Ga2Mn3Ho3Si [P-62m, hexagonal], (10-10) facet, half a layer of Ho termination above Ho, Ga and Mn / r²SCAN / vacuum work function 2.9 eV
RhPSe [P213, cubic], P and Se on each other's sites, charge: 0 / r²SCAN / defect formation energy E_form of a closely spaced antisite pair 0.34 eV